{"compound": "wurtzite-kesterite Ag2ZnSnS4", "method": "r2SCAN+D3(BJ)-ATM", "remark": "doubtful: it includes the strain energy of another functional's geometry", "formation energy from the elements [eV atom⁻¹]": -0.5}
{"compound": "YInS2", "space_group": "R-3m", "method": "DFT (LDA)", "remark": "doubtful: it includes the strain energy of another functional's geometry", "formation energy from the elements [eV atom⁻¹]": -1.5}
{"compound": "Ta3N2", "space_group": "R-3c", "method": "hybrid DFT (HSE06)", "formation energy from the elements [eV atom⁻¹]": -1.0}
{"compound": "InAsSnS", "space_group": "R3m", "method": "DFT (r2SCAN)", "formation energy from the elements [eV atom⁻¹]": -0.3}
{"compound": "In2ZnSiN4", "space_group": "Pm", "method": "WC", "remark": "doubtful: it includes the strain energy of another functional's geometry", "formation energy from the elements [eV atom⁻¹]": -0.3}
{"compound": "Co2PdNi2", "space_group": "C2/m", "method": "optB86b-vdW", "remark": "doubtful: it includes the strain energy of another functional's geometry", "formation energy from the elements [eV atom⁻¹]": 0.0}
{"compound": "Pb3Te4", "space_group": "R-3m", "method": "hybrid DFT (HSE06)", "remark": "doubtful: it includes the strain energy of another functional's geometry", "formation energy from the elements [eV atom⁻¹]": -0.2}
{"compound": "AlPt2Ga", "space_group": "I4/mmm", "method": "MS2", "remark": "doubtful: it includes the strain energy of another functional's geometry", "formation energy from the elements [eV atom⁻¹]": -0.7}
{"compound": "Mg2Ge4Te3Se3", "space_group": "Cm", "method": "PET-OMAD-S (machine-learned potential)", "formation energy from the elements [eV atom⁻¹]": -0.4}
{"compound": "Hf3S2Se2Te2", "space_group": "C2/m", "method": "DFT (LDA)", "remark": "doubtful: it includes the strain energy of another functional's geometry", "formation energy from the elements [eV atom⁻¹]": -1.2}
{"compound": "RbK4CuO2S", "space_group": "P4/mmm", "method": "MACE-MPA-0 (machine-learned potential)", "formation energy from the elements [eV atom⁻¹]": -1.1}
{"compound": "CsCuC2", "space_group": "P42/mmc", "method": "hybrid DFT (HSE06)", "remark": "doubtful: it includes the strain energy of another functional's geometry", "formation energy from the elements [eV atom⁻¹]": 0.2}
{"compound": "TiMoN", "space_group": "P4/nmm", "method": "hybrid DFT (HSE06)", "formation energy from the elements [eV atom⁻¹]": -1.1}
{"compound": "Mo2S3Se", "space_group": "Pm", "method": "DFT (LDA)", "remark": "doubtful: it includes the strain energy of another functional's geometry", "formation energy from the elements [eV atom⁻¹]": -0.9}
{"compound": "WAgPtNi", "space_group": "I-4m2", "method": "DFT-PBEsol", "formation energy from the elements [eV atom⁻¹]": 0.2}
{"compound": "NaBeP", "space_group": "P63/mmc", "method": "DFT-PBEsol", "formation energy from the elements [eV atom⁻¹]": -0.5}
{"compound": "BaHfS3", "space_group": "R-3c", "method": "DFT-PBEsol", "formation energy from the elements [eV atom⁻¹]": -1.9}
{"compound": "Ag2TlPO4", "space_group": "I-42m", "method": "DFT-PBEsol", "formation energy from the elements [eV atom⁻¹]": -1.2}
{"compound": "HfZr2NbN4", "space_group": "Pmmm", "method": "DFT (LDA)", "remark": "doubtful: it includes the strain energy of another functional's geometry", "formation energy from the elements [eV atom⁻¹]": -2.0}
{"compound": "RbKS", "space_group": "Pnma", "method": "mBEEF", "formation energy from the elements [eV atom⁻¹]": -1.2}
{"compound": "AgVGe", "space_group": "P4/nmm", "method": "BLYP", "formation energy from the elements [eV atom⁻¹]": 0.2}
{"compound": "InAl3N2As2", "space_group": "P3m1", "method": "DFT (r2SCAN)", "formation energy from the elements [eV atom⁻¹]": -0.5}
{"compound": "MgSiO3", "space_group": "C2/m", "method": "DFT (r2SCAN)", "formation energy from the elements [eV atom⁻¹]": -3.1, "observed": "MgSiO3 (enstatite, Pbca): formation enthalpy -1547.8 kJ/mol (298 K)"}
{"compound": "Ni4AlGe3", "space_group": "Im-3m", "method": "r2SCAN+rVV10", "formation energy from the elements [eV atom⁻¹]": -0.2}
{"compound": "Ga3AlN3Sb", "space_group": "R3m", "method": "DFT-PBEsol", "formation energy from the elements [eV atom⁻¹]": -0.5}
{"compound": "Ba2AgAs", "space_group": "Fm-3m", "method": "DFT (LDA)", "remark": "doubtful: it includes the strain energy of another functional's geometry", "formation energy from the elements [eV atom⁻¹]": -0.7}
{"compound": "RuIrGa2", "space_group": "P4/mmm", "method": "AM05", "formation energy from the elements [eV atom⁻¹]": -0.4}
{"compound": "NaGaGeSeS3", "space_group": "P1", "method": "PET-OMAD-S (machine-learned potential)", "formation energy from the elements [eV atom⁻¹]": -0.7}
{"compound": "Ti2NbMoAl4", "space_group": "Pmmm", "method": "DFT-PBEsol", "formation energy from the elements [eV atom⁻¹]": -0.3}
{"compound": "TaIr2Ga", "space_group": "I4/mmm", "method": "MACE-MPA-0 (machine-learned potential)", "formation energy from the elements [eV atom⁻¹]": -0.6}
{"compound": "ZrTiMo2Si2", "space_group": "P4mm", "method": "revTPSS", "formation energy from the elements [eV atom⁻¹]": -0.6}
{"compound": "SrAgO2", "space_group": "P4/mmm", "method": "r2SCAN-L", "formation energy from the elements [eV atom⁻¹]": -1.7}